First-principles data

crystal	space group	system	functional	result	experiment
wurtzite ZnSe	P63mc	(10-10) surface, 14.0 Å film	PBE+D3(BJ)	electron affinity 4.1 eV	ZnSe (cubic, F-43m): electron affinity 4.09 eV
ordered In₀.₅Al₀.₅N(110) surface	I4̄2d, no. 122	6.6 Å thick film	GGA-PBEsol	mean distance to the nearest neighbour 1.902 Å; distance between the film's outermost nuclei 5.329 Å; shortest distance between two atoms 1.799 Å	-
PbGeO4	Cmmm	-	SevenNet-0 (machine-learned potential)	formation energy -1.2 eV/atom	-
NbW₃S₈	Pmm2, no. 25	point defect As_S (site 3 of 4), substituted fraction x = 1/16	GFN1-xTB (tight binding)	density of states within about 0.4 eV of the Fermi level 0.376 states/eV per atom	-
HfSnGeSi₃N₈	Pm, no. 6	-	PET-OMAD-S (machine-learned potential)	volume 13 Å³/atom	-
Co₂Pd	Immm, no. 71	neutral point defect Co_Pd, 27-atom simulation cell	GGA-PBEsol	mean outward shift of the defect site's first shell of neighbours -0.059 Å; largest shift of a host atom 0.091 Å	-
PbSi₂Ge₃	Imm2, no. 44	-	MACE-MPA-0 (machine-learned potential)	formation energy 0.2 eV/atom	-
ordered Ge₀.₄Si₀.₆(001) surface	C2/m, no. 12	slab thickness 16.0 Å, H-passivated	PBE0@PBE	computed smallest direct gap 2.293 eV	-